Relaxed structures from a DFT study of interstitial O near the interface of amorphous Al2O3 on β-Ga2O3(-201)

They can include metastable forms and reference structures, such as a clean host or a free molecule. Learned potentials proposed many of the starting structures, and made any amorphous part.

A periodic cell (Al48Ga60O163), relaxed in r2SCAN:
271
Lattice="10.5862 0 0 0.3246 10.5813 0 0 0 25.3893" pbc="T T T"
Al 0.459 9.89 0.04
Ga 5.971 8.638 0.124
Ga 3.682 6.625 0.225
Ga 9.877 2.227 0.349
Ga 7.838 0.105 0.442
Ga 1.687 4.212 0.428
O 3.378 4.825 0.823
O 5.449 6.911 0.808
O 7.596 9.041 1.049
O 0.985 2.648 1.088
O 0.391 5.485 1.075
O 4.758 9.918 1.114
O 9.592 0.441 1.195
O 3.879 1.881 1.239
O 6.206 3.981 1.154
O 8.383 6.105 1.174
O 6.647 1.394 1.272
O 2.613 7.662 1.293
O 10.489 8.463 1.324
O 1.849 10.4 1.322
O 8.823 3.357 1.426
Ga 6.466 5.857 2.034
Ga 4.343 3.735 2.087
Ga 2.08 1.58 2.23
Ga 8.694 7.998 2.195
Ga 3.214 9.25 2.176
Ga 1.042 7.161 2.252
Ga 5.07 0.767 2.423
Ga 7.272 2.874 2.479
Ga 9.389 4.923 2.484
Ga 10.848 10.092 2.639
O 4.942 5.283 3.136
O 2.77 3.187 3.171
O 7.128 7.337 3.178
O 3.32 0.369 3.305
O 5.507 2.508 3.335
O 9.899 6.698 3.265
O 7.665 4.622 3.358
O 2.078 6.012 3.434
O 4.293 8.169 3.428
O 1.496 8.816 3.417
O 0.634 1.059 3.496
O 9.263 9.427 3.467
O 6.459 10.238 3.519
O 8.328 1.749 3.606
O 10.529 3.913 3.58
Ga 3.79 6.477 3.961
Ga 5.992 8.518 4.024
Ga 1.668 4.338 4.075
Ga 7.798 0.085 4.163
Ga 10.013 2.248 4.152
Ga 9.755 6.898 5.134
Ga 3.197 0.537 5.158
Ga 5.38 2.662 5.191
Ga 7.558 4.785 5.205
Ga 1.387 8.967 5.256
O 4.898 0.974 5.723
O 9.264 5.222 5.726
O 0.851 7.293 5.746
O 7.076 3.098 5.752
O 3.072 9.45 5.759
O 4.228 3.86 5.939
O 1.499 4.5 5.938
O 6.411 5.983 5.946
O 3.669 6.618 5.869
O 5.866 8.725 5.907
O 7.693 0.275 6.002
O 2.068 1.736 5.965
O 9.877 2.404 5.999
O 8.613 8.075 5.955
O 10.8 10.186 5.984
Ga 4.856 5.402 6.947
Ga 4.107 8.373 6.945
Ga 0.512 1.155 6.99
Ga 8.113 2.049 7.011
Ga 2.687 3.272 6.978
Ga 10.297 4.162 6.98
Ga 1.908 6.252 6.954
Ga 7.056 7.512 6.965
Ga 9.24 9.612 6.991
Ga 6.261 10.505 6.978
O 9.328 0.806 8.007
O 6.557 1.467 8.013
O 0.928 2.925 7.996
O 8.74 3.594 8.012
O 3.113 5.047 7.987
O 0.356 5.68 8.001
O 5.281 7.153 7.982
O 2.535 7.803 7.961
O 7.468 9.26 7.994
O 4.726 9.913 7.993
O 1.553 0.093 8.223
O 3.732 2.216 8.211
O 5.898 4.345 8.209
O 8.091 6.45 8.21
O 10.283 8.555 8.22
Ga 3.25 0.533 8.773
Ga 5.413 2.672 8.793
Ga 7.584 4.786 8.795
Ga 9.787 6.877 8.777
Ga 1.394 8.989 8.777
Ga 5.165 7.32 9.847
Ga 9.208 0.97 9.859
Ga 0.805 3.094 9.851
Ga 2.985 5.21 9.854
Ga 7.352 9.426 9.853
O 0.316 1.414 10.42
O 2.504 3.524 10.408
O 4.675 5.646 10.431
O 6.861 7.746 10.413
O 9.045 9.871 10.417
O 5.876 0.053 10.621
O 3.128 0.7 10.633
O 8.057 2.172 10.635
O 10.23 4.292 10.619
O 1.836 6.42 10.629
O 9.671 7.049 10.636
O 4.006 8.515 10.631
O 1.261 9.163 10.634
O 5.303 2.824 10.654
O 7.479 4.94 10.658
Ga 1.362 0.346 11.636
Ga 0.276 5.832 11.648
Ga 10.092 8.807 11.649
Ga 4.646 10.056 11.647
Ga 6.503 1.588 11.654
Ga 3.545 2.47 11.666
Ga 8.686 3.716 11.656
Ga 5.712 4.586 11.689
Ga 7.898 6.692 11.674
Ga 2.455 7.947 11.671
O 4.742 1.224 12.713
O 1.999 1.873 12.665
O 6.936 3.348 12.72
O 4.151 4.012 12.675
O 9.128 5.487 12.724
O 6.337 6.126 12.682
O 0.692 7.609 12.74
O 8.541 8.23 12.652
O 2.854 9.709 12.705
O 10.724 10.345 12.667
O 1.339 4.768 12.814
O 5.693 8.978 12.832
O 7.554 0.517 12.856
O 9.743 2.655 12.857
O 3.472 6.915 12.936
Ga 9.247 0.977 13.388
Ga 0.858 3.103 13.394
Ga 5.175 7.33 13.448
Ga 7.385 9.412 13.404
Ga 2.998 5.222 13.459
Al 4.668 1.249 14.517
Al 6.866 3.446 14.513
Al 9.12 5.618 14.533
Al 0.551 7.726 14.539
Al 2.724 9.909 14.487
O 4.413 10.213 14.943
O 6.294 1.812 14.976
O 8.52 3.995 14.977
O 10.77 6.066 15.025
O 2.135 8.343 15.107
O 9.168 1.081 15.244
O 0.82 3.227 15.225
O 5.688 4.61 15.205
O 7.245 9.546 15.237
O 1.267 0.429 15.344
O 2.941 5.129 15.281
O 8.009 6.774 15.288
O 5.318 7.415 15.29
O 3.558 2.359 15.363
O 9.974 8.829 15.362
Al 4.128 3.945 16.039
Al 6.458 6.167 15.972
Al 7.27 0.743 16.145
Al 9.524 2.98 16.136
Al 5.554 9.086 16.123
Al 10.53 10.363 16.129
Al 1.912 2.029 16.222
Al 1.293 5.107 16.307
Al 8.441 8.348 16.433
Al 2.423 8.16 16.875
O 5.606 0.156 17.025
O 7.927 2.378 16.96
O 10.296 4.462 17.123
O 0.222 2.169 17.246
O 3.962 9.009 17.238
O 2.524 3.884 17.318
O 1.613 6.648 17.3
O 6.713 8.045 17.3
O 8.588 10.194 17.251
O 7.024 5.255 17.373
O 1.083 9.178 17.507
O 10.416 0.845 17.628
O 2.579 0.96 17.617
O 5.07 3.584 17.635
O 9.341 7.253 17.666
Al 4.101 0.098 17.918
Al 6.975 3.427 18.091
Al 8.367 5.887 18.334
Al 1.236 0.065 18.38
Al 0.385 7.457 18.626
Al 3.702 4.007 18.665
Al 7.756 0.43 18.881
Al 10.234 4.024 18.859
O 8.475 4.173 19
O 6.601 1.857 19.104
Al 6.621 8.158 19.095
O 10.667 5.712 19.51
O 4.075 5.448 19.63
O 4.374 0.342 19.672
O 7.534 6.724 19.679
O 2.083 7.82 19.656
O 4.911 8.224 19.705
O 7.501 9.529 19.733
O 0.438 2.831 19.895
O 10.294 8.527 19.94
O 9.066 0.599 19.996
O 3.456 2.84 19.966
O 1.181 0.042 20.052
Al 3.579 7.074 20.108
Al 5.207 1.991 20.262
Al 1.922 3.003 20.83
Al 4.404 9.602 20.797
Al 10.511 1.193 20.917
O 5.799 3.637 20.944
Al 1.204 8.981 20.936
Al 9.041 9.517 20.898
Al 5.006 5.207 21.311
Al 0.315 5.77 21.26
Al 7.987 6.417 21.367
O 1.661 4.614 21.654
O 9.245 5.174 21.833
O 4.072 6.76 21.792
O 2.921 9.32 21.801
O 8.633 7.95 21.93
O 5.405 1.399 21.962
O 1.566 1.761 21.969
O 6.396 6.164 22.031
O 0.888 7.268 22.009
O 10.588 10.155 21.973
O 5.54 9.226 22.084
O 9.487 2.137 22.261
O 8.128 10.443 22.372
O 4.277 4.32 22.745
Al 5.604 3.059 22.752
Al 5.478 7.553 22.821
Al 6.462 10.569 22.753
Al 8.891 3.677 22.894
Al 9.25 0.579 23.236
Al 2.641 4.707 23.157
O 7.185 3.64 23.48
Al 3.098 9.341 23.582
Al 1.73 1.663 23.691
Al 0.961 7.307 23.747
Al 8.609 8.245 23.674
O 6.905 7.884 23.998
O 3.043 0.468 24.116
O 2.055 3.357 24.149
O 2.174 6.066 24.22
O 9.849 6.99 24.248
O 4.258 8.072 24.194
O 1.517 8.887 24.281
O 0.232 0.975 24.379
O 5.266 2.35 24.402
O 9.739 4.092 24.419
O 9.405 9.67 24.438
O 6.168 10.427 24.506
O 8.25 1.622 24.695
Al 6.808 2.828 25.143
Al 4.476 0.914 25.155
Al 9.568 5.609 25.304

A periodic cell (Al48Ga60O163, charge +1, net moment 1 μB), relaxed in r2SCAN:
271
Lattice="10.5862 0 0 0.3246 10.5813 0 0 0 25.3893" pbc="T T T"
Al 0.457 9.958 0.03
Ga 5.957 8.705 0.102
Ga 3.676 6.684 0.222
Ga 7.834 0.165 0.434
Ga 9.877 2.279 0.356
Ga 1.708 4.262 0.416
O 3.393 4.875 0.811
O 5.446 6.964 0.771
O 7.597 9.089 1.011
O 0.999 2.696 1.052
O 0.416 5.54 1.051
O 4.756 9.979 1.091
O 9.59 0.494 1.182
O 6.199 4.042 1.184
O 8.39 6.152 1.163
O 6.653 1.454 1.278
O 3.865 1.922 1.265
O 2.601 7.717 1.275
O 10.482 8.514 1.308
O 1.845 10.45 1.312
O 8.788 3.401 1.402
Ga 6.443 5.907 2.025
Ga 4.331 3.784 2.106
Ga 2.071 1.625 2.234
Ga 1.035 7.201 2.242
Ga 8.685 8.042 2.181
Ga 3.202 9.293 2.176
Ga 5.06 0.812 2.445
Ga 7.266 2.917 2.522
Ga 9.368 4.964 2.483
Ga 10.84 10.127 2.633
O 4.933 5.332 3.132
O 7.116 7.378 3.146
O 2.755 3.232 3.166
O 3.313 0.392 3.306
O 9.894 6.728 3.256
O 5.5 2.54 3.351
O 7.665 4.652 3.373
O 2.071 6.048 3.423
O 4.286 8.2 3.41
O 1.488 8.848 3.407
O 9.252 9.461 3.448
O 0.627 1.098 3.481
O 6.457 10.264 3.505
O 8.33 1.774 3.607
O 10.519 3.939 3.555
Ga 3.778 6.514 3.967
Ga 5.984 8.546 4.019
Ga 1.651 4.379 4.073
Ga 7.793 0.11 4.165
Ga 10.012 2.279 4.16
Ga 9.757 6.89 5.132
Ga 3.194 0.527 5.165
Ga 5.379 2.655 5.215
Ga 7.564 4.776 5.225
Ga 1.383 8.961 5.252
O 4.899 0.961 5.721
O 9.272 5.213 5.729
O 0.853 7.284 5.739
O 7.08 3.086 5.759
O 3.07 9.435 5.752
O 4.224 3.852 5.946
O 1.494 4.496 5.937
O 6.407 5.969 5.948
O 3.667 6.613 5.869
O 8.607 8.061 5.946
O 5.863 8.713 5.9
O 7.687 0.265 6.003
O 2.064 1.724 5.967
O 9.874 2.4 6.005
O 10.792 10.177 5.977
Ga 4.102 8.355 6.945
Ga 0.506 1.141 6.988
Ga 8.108 2.033 7.025
Ga 2.683 3.26 6.979
Ga 10.293 4.149 6.993
Ga 4.855 5.388 6.951
Ga 1.903 6.238 6.959
Ga 7.054 7.492 6.961
Ga 9.235 9.594 6.985
Ga 6.257 10.487 6.979
O 9.318 0.781 8.009
O 6.549 1.446 8.017
O 0.924 2.906 7.996
O 8.737 3.576 8.025
O 3.111 5.027 7.992
O 0.354 5.663 8.008
O 5.281 7.125 7.98
O 2.53 7.783 7.956
O 7.461 9.23 7.989
O 4.721 9.893 7.982
O 1.545 0.07 8.214
O 3.729 2.199 8.213
O 5.895 4.324 8.219
O 8.082 6.425 8.22
O 10.27 8.53 8.216
Ga 3.244 0.511 8.755
Ga 5.409 2.65 8.802
Ga 7.579 4.761 8.815
Ga 9.779 6.852 8.782
Ga 1.385 8.965 8.762
Ga 5.178 7.24 9.846
Ga 7.347 9.361 9.847
Ga 9.194 0.911 9.865
Ga 0.794 3.043 9.852
Ga 2.993 5.147 9.862
O 0.309 1.355 10.407
O 2.494 3.468 10.414
O 6.865 7.684 10.431
O 9.035 9.807 10.423
O 4.681 5.579 10.455
O 3.131 0.638 10.616
O 8.038 2.109 10.649
O 10.22 4.229 10.64
O 1.831 6.339 10.649
O 9.669 6.984 10.649
O 4.007 8.433 10.602
O 1.257 9.089 10.621
O 6.193 10.568 10.617
O 5.303 2.775 10.671
O 7.471 4.881 10.687
Ga 1.357 0.271 11.609
Ga 2.46 7.867 11.644
Ga 10.093 8.726 11.644
Ga 4.638 9.976 11.604
Ga 6.483 1.527 11.658
Ga 3.545 2.409 11.659
Ga 8.667 3.648 11.674
Ga 5.706 4.518 11.746
Ga 0.267 5.764 11.666
Ga 7.894 6.614 11.694
O 2.006 1.791 12.633
O 2.875 9.606 12.645
O 10.713 10.27 12.629
O 4.744 1.169 12.718
O 4.126 3.953 12.689
O 6.334 6.064 12.723
O 8.547 8.141 12.673
O 7.516 0.432 12.843
O 9.733 2.56 12.825
O 6.941 3.284 12.793
O 9.122 5.41 12.763
O 0.684 7.537 12.768
O 5.664 8.902 12.827
O 1.304 4.697 12.857
O 3.453 6.851 12.95
Ga 9.222 0.886 13.339
Ga 0.845 3.002 13.332
Ga 7.361 9.324 13.342
Ga 2.97 5.158 13.474
Ga 5.153 7.259 13.459
Al 2.774 9.742 14.407
Al 4.67 1.2 14.514
Al 6.937 3.337 14.622
Al 9.147 5.479 14.573
Al 0.54 7.667 14.572
O 4.433 10.138 14.925
O 6.329 1.686 15.026
O 8.652 3.83 15.03
O 1.291 0.272 15.119
O 10.763 6.004 15.104
O 2.13 8.262 15.149
O 9.041 0.96 15.177
O 0.827 2.961 15.174
O 7.26 9.377 15.21
O 5.69 4.49 15.257
O 2.903 5.096 15.292
O 5.304 7.344 15.317
O 3.554 2.312 15.359
O 7.98 6.584 15.372
O 9.949 8.76 15.413
Al 7.218 0.427 15.998
Al 1.896 1.724 15.996
Al 6.36 6.033 15.966
Al 9.851 2.834 16.125
Al 4.032 3.905 16.126
Al 5.493 9 16.159
Al 10.492 10.392 16.15
Al 1.34 5.212 16.446
Al 8.429 8.173 16.358
O 5.603 0.083 17.006
O 7.321 3.102 16.978
Al 2.292 8.341 16.953
O 0.16 1.432 17.07
O 10.445 4.251 17.175
O 8.412 2.395 17.282
O 6.748 8.138 17.339
O 3.914 9.036 17.252
O 8.655 10.379 17.269
O 2.497 4.131 17.409
O 1.471 6.822 17.353
O 1 9.509 17.436
O 2.614 1.033 17.535
O 6.69 5.462 17.599
O 4.918 3.611 17.723
O 9.285 7.223 17.7
Al 4.078 0.124 17.897
Al 1.072 0.471 18.272
Al 8.139 6.056 18.398
Al 6.602 3.756 18.613
Al 3.611 4.163 18.74
Al 0.297 7.469 18.707
Al 7.735 0.568 18.864
Al 10.141 4.177 18.913
O 6.56 1.912 19.115
O 8.397 4.41 19.056
Al 6.576 8.333 19.111
O 3.931 5.644 19.622
O 10.687 5.798 19.564
O 2.026 8.01 19.604
O 4.326 0.47 19.652
O 4.862 8.377 19.704
O 7.475 9.684 19.74
O 7.459 6.923 19.763
O 1.11 0.237 19.946
O 9.082 0.726 19.923
O 0.373 2.934 19.866
O 10.234 8.634 19.924
O 3.387 2.955 20.021
Al 3.499 7.256 20.12
Al 5.114 2.104 20.189
O 5.801 3.952 20.311
Al 1.846 3.098 20.835
Al 1.165 9.172 20.848
Al 4.362 9.743 20.785
Al 10.464 1.319 20.905
Al 9.005 9.643 20.888
Al 5.013 5.362 21.167
Al 0.293 5.854 21.313
Al 7.968 6.546 21.414
O 1.629 4.691 21.675
O 4.066 6.886 21.777
O 2.873 9.458 21.756
O 5.442 1.661 21.924
O 9.209 5.278 21.857
O 10.566 10.276 21.927
O 1.507 1.849 21.965
O 6.368 6.239 22.04
O 0.889 7.355 21.995
O 8.626 8.076 21.952
O 5.503 9.396 22.074
O 9.451 2.246 22.246
O 7.787 0.022 22.324
O 4.316 4.346 22.538
Al 6.129 0.152 22.723
Al 5.463 7.677 22.803
Al 5.546 3.134 22.941
Al 8.863 3.77 22.907
Al 2.692 4.791 23.109
Al 9.236 0.68 23.227
O 7.144 3.72 23.483
Al 3.086 9.44 23.55
Al 1.721 1.753 23.683
Al 0.986 7.387 23.729
Al 8.616 8.312 23.701
O 6.895 7.978 23.971
O 3.043 0.563 24.092
O 2.127 3.441 24.12
O 2.24 6.154 24.176
O 9.87 7.064 24.244
O 4.26 8.194 24.169
O 1.516 8.975 24.259
O 0.221 1.06 24.362
O 9.73 4.168 24.412
O 9.398 9.758 24.408
O 5.239 2.442 24.508
O 6.168 10.543 24.474
O 8.242 1.697 24.687
Al 4.455 0.949 25.192
Al 6.834 2.877 25.228
Al 9.589 5.681 25.302

A periodic cell (Al48Ga60O163, charge +1, net moment 1 μB), relaxed in r2SCAN:
271
Lattice="10.5862 0 0 0.3246 10.5813 0 0 0 25.3893" pbc="T T T"
Al 0.464 9.963 0.037
Ga 5.959 8.711 0.136
Ga 3.675 6.678 0.234
Ga 7.817 0.167 0.423
Ga 9.873 2.277 0.35
Ga 1.691 4.247 0.477
O 3.376 4.878 0.839
O 5.441 6.964 0.791
O 7.603 9.097 1.04
O 0.978 2.681 1.096
O 0.4 5.528 1.086
O 4.765 9.98 1.106
O 9.585 0.489 1.179
O 3.88 1.935 1.243
O 6.196 4.041 1.167
O 8.386 6.148 1.162
O 6.646 1.459 1.262
O 2.601 7.716 1.287
O 10.484 8.511 1.31
O 1.845 10.45 1.317
O 8.797 3.406 1.401
Ga 6.448 5.899 2.022
Ga 4.338 3.777 2.094
Ga 2.073 1.614 2.238
Ga 1.033 7.205 2.249
Ga 8.685 8.039 2.187
Ga 3.208 9.295 2.167
Ga 5.062 0.81 2.423
Ga 7.262 2.914 2.485
Ga 9.37 4.963 2.484
Ga 10.833 10.127 2.632
O 4.935 5.324 3.138
O 2.756 3.225 3.167
O 7.115 7.373 3.155
O 3.309 0.398 3.298
O 5.497 2.538 3.337
O 9.885 6.731 3.26
O 7.659 4.65 3.361
O 2.063 6.047 3.43
O 4.279 8.204 3.417
O 1.48 8.847 3.407
O 0.622 1.087 3.495
O 9.253 9.458 3.459
O 6.447 10.269 3.51
O 8.318 1.778 3.598
O 10.51 3.942 3.569
Ga 3.776 6.511 3.953
Ga 5.98 8.547 4.011
Ga 10.001 2.276 4.147
Ga 1.649 4.373 4.067
Ga 7.786 0.114 4.152
Ga 9.736 6.895 5.128
Ga 3.177 0.53 5.153
Ga 5.362 2.657 5.192
Ga 7.545 4.779 5.207
Ga 1.364 8.966 5.244
O 4.876 0.97 5.719
O 9.248 5.221 5.731
O 0.829 7.293 5.743
O 7.057 3.094 5.753
O 3.048 9.444 5.755
O 4.206 3.851 5.935
O 1.474 4.499 5.932
O 6.392 5.972 5.94
O 3.65 6.618 5.862
O 8.588 8.065 5.945
O 5.846 8.719 5.896
O 7.668 0.268 5.993
O 2.043 1.725 5.959
O 9.852 2.401 5.995
O 10.774 10.176 5.978
Ga 4.837 5.391 6.929
Ga 1.881 6.242 6.942
Ga 4.082 8.357 6.934
Ga 0.483 1.145 6.974
Ga 8.087 2.034 7.005
Ga 2.66 3.26 6.96
Ga 10.271 4.152 6.981
Ga 7.033 7.498 6.95
Ga 9.212 9.598 6.976
Ga 6.237 10.487 6.964
O 9.295 0.782 7.997
O 6.529 1.447 8.002
O 0.898 2.909 7.986
O 8.713 3.577 8.012
O 3.087 5.029 7.969
O 0.336 5.666 8.009
O 5.259 7.128 7.97
O 2.51 7.781 7.958
O 7.439 9.232 7.987
O 4.7 9.896 7.974
O 1.517 0.078 8.213
O 3.696 2.204 8.204
O 5.868 4.334 8.212
O 8.057 6.433 8.216
O 10.242 8.536 8.218
Ga 3.22 0.512 8.74
Ga 1.36 8.97 8.746
Ga 5.384 2.652 8.766
Ga 7.557 4.766 8.793
Ga 9.754 6.856 8.772
Ga 9.163 0.908 9.844
Ga 0.749 3.049 9.835
Ga 2.95 5.152 9.818
Ga 5.147 7.251 9.83
Ga 7.324 9.352 9.844
O 0.269 1.365 10.406
O 2.447 3.482 10.404
O 4.63 5.591 10.437
O 6.829 7.681 10.438
O 9.006 9.812 10.424
O 3.094 0.642 10.605
O 7.994 2.104 10.612
O 5.26 2.771 10.634
O 10.151 4.239 10.591
O 9.629 6.998 10.648
O 3.977 8.453 10.575
O 1.224 9.095 10.613
O 6.158 10.559 10.599
O 7.434 4.895 10.67
O 1.807 6.321 10.674
Ga 1.324 0.281 11.601
Ga 6.445 1.516 11.616
Ga 3.501 2.393 11.618
Ga 8.621 3.645 11.63
Ga 0.187 5.764 11.635
Ga 2.429 7.896 11.61
Ga 4.616 9.972 11.598
Ga 5.673 4.52 11.676
Ga 7.849 6.626 11.726
Ga 10.051 8.731 11.652
O 1.959 1.803 12.625
O 2.856 9.62 12.641
O 10.687 10.272 12.628
O 4.7 1.168 12.686
O 6.88 3.283 12.717
O 4.097 3.945 12.654
O 6.287 6.043 12.72
O 8.499 8.168 12.676
O 7.465 0.44 12.836
O 9.651 2.56 12.802
O 1.189 4.66 12.795
O 9.089 5.415 12.787
O 0.662 7.532 12.765
O 5.634 8.901 12.844
O 3.441 6.891 12.898
Ga 2.871 5.192 13.196
Ga 9.173 0.876 13.306
Ga 0.763 2.975 13.349
Ga 7.322 9.341 13.408
Ga 5.136 7.253 13.483
Al 2.791 9.733 14.403
Al 4.635 1.213 14.475
Al 6.861 3.356 14.507
Al 9.155 5.453 14.619
Al 0.559 7.649 14.562
O 6.254 1.747 14.995
O 8.503 3.823 15.041
O 2.803 5.099 15.018
O 4.436 10.17 14.95
O 1.283 0.217 15.141
O 2.172 8.238 15.146
O 9.039 0.932 15.162
O 0.619 2.834 15.161
O 5.665 4.508 15.244
O 0.212 5.988 15.16
O 3.481 2.345 15.292
O 5.322 7.345 15.337
O 7.237 9.465 15.26
O 8.026 6.631 15.364
O 9.991 8.727 15.392
Al 4.002 4.015 15.738
Al 1.795 1.721 15.972
Al 6.441 6.067 16.009
Al 7.258 0.636 16.107
Al 9.533 2.563 16.094
Al 5.564 9.04 16.18
Al 10.51 10.315 16.157
Al 1.63 5.424 16.346
Al 8.484 8.236 16.431
Al 2.374 8.407 16.95
O 5.695 0.123 17.1
O 0.075 1.345 17.097
O 7.942 2.165 17.079
O 10.047 4.034 17.16
O 8.752 10.118 17.206
O 3.326 4.533 17.273
O 3.973 9.112 17.264
O 0.939 4.105 17.395
O 6.935 5.162 17.447
O 1.597 6.881 17.366
O 6.745 8.021 17.352
O 2.599 1.093 17.517
O 1.048 9.483 17.469
O 9.334 7.158 17.734
Al 4.113 0.218 17.908
Al 1.083 0.472 18.277
Al 7.183 3.301 18.292
O 5.407 3.117 18.438
Al 8.203 5.922 18.409
Al 0.369 7.447 18.721
Al 7.884 0.345 18.763
Al 4.061 4.182 18.797
Al 10.289 4.127 18.962
O 8.521 4.271 19.113
Al 6.616 8.234 19.138
O 7.031 1.757 19.447
O 4.418 0.538 19.636
O 10.736 5.78 19.581
O 4.307 5.662 19.708
O 2.104 7.925 19.669
O 4.927 8.421 19.725
O 7.625 9.538 19.716
O 7.471 6.783 19.759
O 9.223 0.686 19.861
O 0.457 2.88 19.92
O 10.304 8.626 19.937
O 1.135 0.203 19.953
O 3.434 3.085 20.032
Al 5.323 2.189 20.178
Al 3.639 7.237 20.161
Al 4.454 9.822 20.804
Al 1.938 3.143 20.868
Al 1.249 9.116 20.891
Al 10.594 1.319 20.983
O 5.883 3.78 21.025
Al 9.053 9.536 20.969
Al 0.326 5.867 21.342
Al 5.057 5.348 21.392
Al 7.983 6.487 21.436
O 1.643 4.711 21.733
O 4.094 6.919 21.848
O 2.937 9.499 21.762
O 5.409 1.519 21.928
O 9.252 5.255 21.865
O 10.608 10.258 21.933
O 1.578 1.858 21.983
O 0.9 7.386 22.021
O 8.662 8.016 21.977
O 6.414 6.287 22.133
O 5.57 9.365 22.086
O 9.489 2.215 22.235
O 8.156 10.568 22.299
Al 6.17 0.134 22.741
Al 5.613 3.154 22.763
O 4.294 4.437 22.783
Al 8.894 3.746 22.913
Al 5.488 7.7 22.854
Al 9.253 0.664 23.241
Al 2.662 4.792 23.21
O 7.204 3.727 23.513
Al 3.114 9.453 23.565
Al 1.748 1.751 23.713
Al 8.629 8.279 23.737
Al 0.992 7.404 23.763
O 6.919 7.99 24.022
O 3.064 0.567 24.115
O 2.069 3.435 24.18
O 2.215 6.178 24.234
O 4.281 8.22 24.208
O 9.883 7.041 24.264
O 1.534 8.991 24.264
O 0.237 1.05 24.364
O 5.277 2.439 24.406
O 9.77 4.141 24.42
O 9.417 9.737 24.405
O 6.217 10.533 24.501
O 8.259 1.678 24.67
Al 4.502 0.998 25.154
Al 6.821 2.907 25.157
Al 9.589 5.651 25.311
